Calculated properties

transition-state theory on rev-vdW-DF2//r2SCAN+rVV10 predicts that the reaction O-H* + Hf(NMe2)4 → O-Hf(NMe2)3* + HNMe2 (Hf(NMe2)4 = tetrakis(dimethylamido)hafnium) at a full inhibitor layer of butylphosphonic acid (bound by BuPO3H2 + OH* → PC4H10O3* + H2O; 3.3 per nm²), less one molecule per cell, on amorphous HfO2 with 6.7 OH per nm² (1.19 nm² cell, gas at 10 Pa) (remark: not checked against measurements; one patch of a glass that a learned potential made; with estimated vibrations) has an Arrhenius activation energy for reaction from the adsorbed state (250 °C) of 0.22 eV, a base-10 logarithm of the unimolecular rate constant from the adsorbed state in s⁻¹ at 250 °C of 6.5 and a decadic logarithm of the reaction probability per incident molecule at 250 °C of -4.3.
transition-state theory on rev-vdW-DF2//r2SCAN+rVV10 gives the reaction MoOCl4* + H2 → MoHOCl3* + HCl on amorphous Al2O3 with 7.2 OH per nm², carrying the product of MoCl5 → MoCl4* + Cl* (with one of the surface's O pulled off it and onto the Mo in the product's settled form, so that the unit has no bond to the surface) (cell footprint 1.11 nm², gas pressure set to 10 Pa) (remark: not checked against measurements; one patch of a glass that a learned potential made; the precursor's own reaction is doubtful; the slab has a lower form) an Arrhenius activation energy for reaction from the adsorbed state (250 °C) of 0.99 eV, a base-10 logarithm of the unimolecular rate constant from the adsorbed state in s⁻¹ at 250 °C of 0.1, a log10 k_r (reverse reaction, k_r in s⁻¹) at 250 °C of 11.0, an Arrhenius activation energy for product desorption into the gas phase at 250 °C of 0.44 eV, a base-10 logarithm of the product desorption rate constant in s⁻¹ at 250 °C of 11.0 and a decadic logarithm of the reaction probability per incident molecule at 250 °C of -12.4.
transition-state theory on optB88-vdW//r2SCAN+rVV10 predicts that the reaction [C4H7O]* + Ru(tmm)(CO)3 → [C4H7O]Ru(tmm)(CO)2* + CO (Ru(tmm)(CO)3 = tricarbonyl(trimethylenemethane)ruthenium) at a full inhibitor layer of butanal (bound by butanal → C4H7O* + ½ H2; 5.6 per nm²), less one molecule per cell, on bare TiN(100) (1.78 nm² cell, gas at 10 Pa) (remark: not checked against measurements; from a constrained structure, not a true saddle; with estimated vibrations) has an Arrhenius activation energy for reaction from the adsorbed state (250 °C) of 2.18 eV, a base-10 logarithm of the unimolecular rate constant from the adsorbed state in s⁻¹ at 250 °C of -9.7 and a decadic logarithm of the reaction probability per incident molecule at 250 °C of -22.1.
transition-state theory on r2SCAN+rVV10 gives the reaction [C4H9O3P]H* + MoO2Cl2 → [C4H9O3P]MoO2Cl* + HCl at a full inhibitor layer of butylphosphonic acid (bound by BuPO3H2 + OH* → PC4H10O3* + H2O; 3.4 per nm²) on amorphous TiO2 with 4.1 OH per nm² (1.46 nm² cell, gas at 10 Pa) (remark: not checked against measurements; from a constrained structure, not a true saddle; one patch of a glass that a learned potential made; the products lie above the transition state; with estimated vibrations) an Arrhenius activation energy for reaction from the adsorbed state (400 °C) of 0.43 eV, a log10(A / s⁻¹) for the reaction from the adsorbed state at 400 °C of 13.2, a base-10 logarithm of the unimolecular rate constant from the adsorbed state in s⁻¹ at 400 °C of 10.0 and a decadic logarithm of the reaction probability per incident molecule at 400 °C of -5.4.
transition-state theory on rev-vdW-DF2//r2SCAN+rVV10 gives the reaction [C6H12S]H* + RuO4 → [C6H12S]ORuO2(OH)* at a full inhibitor layer of hexanethiol (bound by HexSH → C6H13S* + ½ H2; 6.1 per nm²) on bare (111) face of copper (cell footprint 1.48 nm², gas pressure set to 10 Pa) (remark: not checked against measurements; from a constrained structure, not a true saddle; the top may be a constrained point on the way into the layer; with estimated vibrations) an Arrhenius activation energy for reaction from the adsorbed state (250 °C) of 1.90 eV, a base-10 logarithm of the unimolecular rate constant from the adsorbed state in s⁻¹ at 250 °C of -6.3 and a decadic logarithm of the reaction probability per incident molecule at 250 °C of -16.3.
transition-state theory on rev-vdW-DF2//r2SCAN+rVV10 gives the reaction O-H* + BuCHCH2 → O-(BuCHCH2·H)* (BuCHCH2 = 1-hexene) on amorphous SiO2 surface with an OH density of 4.1 nm⁻² (cell footprint 1.45 nm², gas pressure set to 10 Pa) (remark: this method missed its lab check on sticking probabilities; a higher saddle may lie on the way; an unconfirmed saddle; an upper limit; from a constrained structure, not a true saddle; one patch of a glass that a learned potential made; the slab has a lower form) an Arrhenius activation energy for reaction from the adsorbed state (250 °C) of 1.29 eV, a base-10 logarithm of the unimolecular rate constant from the adsorbed state in s⁻¹ at 250 °C of 0.2, a log10 k_r (reverse reaction, k_r in s⁻¹) at 250 °C of -2.3 and a log10(forward TOF / s⁻¹) at 250 °C, without the back reaction of -7.4.
transition-state theory on rev-vdW-DF2//r2SCAN+rVV10 predicts that the reaction IiPr → C9H15N2* + H* (by C-H scission; IiPr = 1,3-diisopropylimidazol-2-ylidene) on bare (0001) face of ruthenium (cell footprint 1.01 nm², gas pressure set to 10 Pa) (remark: this method missed its lab check on sticking probabilities; crowded by its periodic images) has an Arrhenius activation energy for reaction from the adsorbed state (250 °C) of 0.49 eV, a base-10 logarithm of the unimolecular rate constant from the adsorbed state in s⁻¹ at 250 °C of 8.4, a log10 k_r (reverse reaction, k_r in s⁻¹) at 250 °C of 6.5 and a decadic logarithm of the reaction probability per incident molecule at 250 °C of 0.0.
transition-state theory on r2SCAN+rVV10 predicts that the reaction [C2H4S2]H* + MoO2Cl2 → [C2H4S2]MoO2Cl* + HCl at a full inhibitor layer of 1,2-ethanedithiol (bound by ethanedithiol + NH2* → C2H5S2* + NH3; 3.4 per nm²) on amorphous Si3N4 with surface densities of 4.3 NH2 and 4.3 NH per nm² (cell footprint 1.16 nm², gas pressure set to 10 Pa) (remark: not checked against measurements; its edge-sharing tetrahedra may be unusually reactive; one patch of a glass that a learned potential made; the reference layer relaxed to a lower form; the slab has a lower form; with estimated vibrations) has an Arrhenius activation energy for reaction from the adsorbed state (400 °C) of 0.89 eV, a log10(A / s⁻¹) for the reaction from the adsorbed state at 400 °C of 13.2, a base-10 logarithm of the unimolecular rate constant from the adsorbed state in s⁻¹ at 400 °C of 6.6, a log10 k_r (reverse reaction, k_r in s⁻¹) at 400 °C of 8.5 and a decadic logarithm of the reaction probability per incident molecule at 400 °C of -6.5.
transition-state theory on rev-vdW-DF2//r2SCAN+rVV10 gives the reaction Al(iBu)3 → C12H26Al* + H* (by C-H scission; Al(iBu)3 = triisobutylaluminium) on bare (110) face of molybdenum (cell footprint 1.54 nm², gas pressure set to 10 Pa) (remark: this method missed its lab check on sticking probabilities; a lower path may exist; with estimated vibrations) an Arrhenius activation energy for reaction from the adsorbed state (250 °C) of 0.41 eV, a base-10 logarithm of the unimolecular rate constant from the adsorbed state in s⁻¹ at 250 °C of 9.3, a log10 k_r (reverse reaction, k_r in s⁻¹) at 250 °C of 4.9 and a decadic logarithm of the reaction probability per incident molecule at 250 °C of 0.0.
transition-state theory on optB88-vdW//r2SCAN+rVV10 gives the reaction Ru(EtCp)2 → C14H17Ru* + H* (by C-H scission, and then H2O leaves to the gas, taking the surface's OH with it; Ru(EtCp)2 = bis(ethylcyclopentadienyl)ruthenium) on Cu2O(100) with a bridging OH density of 5.6 nm⁻², as a model of the native oxide on Cu (cell footprint 1.43 nm², gas pressure set to 10 Pa) (remark: r2SCAN+rVV10 missed its lab check on sticking probabilities) an Arrhenius activation energy for reaction from the adsorbed state (250 °C) of 1.52 eV, a base-10 logarithm of the unimolecular rate constant from the adsorbed state in s⁻¹ at 250 °C of -1.2, a log10 k_r (reverse reaction, k_r in s⁻¹) at 250 °C of 0.9 and a decadic logarithm of the reaction probability per incident molecule at 250 °C of -8.6.
transition-state theory on HSE06-D3(BJ)//r2SCAN+rVV10 predicts that the reaction Si-H* + MoOCl4 → Si-(MoOCl4·H)* on 4H-SiC(0001), with one H on each top Si atom (0.98 nm² cell, gas at 10 Pa) (remark: r2SCAN+rVV10 missed its lab check on sticking probabilities; an electron probably moves on adsorption; on the hexagonally stacked one of this polytype's two terraces) has an Arrhenius activation energy for reaction from the adsorbed state (250 °C) of 1.47 eV, a base-10 logarithm of the unimolecular rate constant from the adsorbed state in s⁻¹ at 250 °C of -2.6 and a log10(forward TOF / s⁻¹) at 250 °C, without the back reaction of -9.8.
transition-state theory on optB88-vdW//r2SCAN+rVV10 predicts that the reaction WCl5 → WCl4* + Cl* at a full inhibitor layer of butanethiol (bound by BuSH → C4H9* + S* + ½ H2; 2.7 per nm²) on bare W(110) (1.48 nm² cell, gas at 10 Pa) (remark: not checked against measurements; from a constrained structure, not a true saddle; the adsorbed precursor is ionized, so this holds only at about one per cell; the inhibitors move aside, over an unknown barrier; the rate leaves out the wait in a deeper state, so may be far too fast; the top may be a constrained point on the way into the layer; with estimated vibrations) has an Arrhenius activation energy for reaction from the adsorbed state (400 °C) of 0.39 eV, a base-10 logarithm of the unimolecular rate constant from the adsorbed state in s⁻¹ at 400 °C of 9.3 and a log10(forward TOF / s⁻¹) at 400 °C, without the back reaction of 4.0.
transition-state theory on r2SCAN+rVV10 predicts that the reaction O-H* + Ru(tmm)(CO)3 → O-Ru(CO)3(tmm·H)* (Ru(tmm)(CO)3 = tricarbonyl(trimethylenemethane)ruthenium) on wurtzite CoO(0001) with 5.7 bridging OH per nm² (a model of cobalt's native oxide) (1.40 nm² cell, gas at 10 Pa) (remark: this method missed its lab check on sticking probabilities; the saddle may be that of another motion; with estimated vibrations) has an Arrhenius activation energy for reaction from the adsorbed state (250 °C) of 0.85 eV, a log10(A / s⁻¹) for the reaction from the adsorbed state at 250 °C of 12.5, a base-10 logarithm of the unimolecular rate constant from the adsorbed state in s⁻¹ at 250 °C of 4.3, a log10 k_r (reverse reaction, k_r in s⁻¹) at 250 °C of 5.4 and a log10(forward TOF / s⁻¹) at 250 °C, without the back reaction of -3.1.